First-principles data

With HSE06 (relaxed in HSE06), we obtain for one added water molecule (whole or as two hydroxyls) in amorphous InGaZnO4 of low density (5.24 g/cm³) (at a site beside a void where it rests at charge 0 as two hydroxyls, with O bonded to Ga at 1.89 Å, In at 2.20 Å, and O bonded to Zn at 2.11 Å, Zn at 2.12 Å, In at 2.28 Å) (remark: a learned potential made the glass; not checked against measurements, and a related check on crystals missed; one site in one model; includes a lasting rearrangement of the glass) a dissociation energy ΔE_diss (intact molecule → two hydroxyls) of -0.17 eV.